Calculated properties

r2SCAN+rVV10, against HSE06's band edges run on LuSbBr3 [No. 147], Sn-for-Sb substitution finished: acceptor ionization energy ΔEA from the valence band edge = 0.45 eV, ionization energy of the deepest defect level, measured from the nearer band edge = 0.45 eV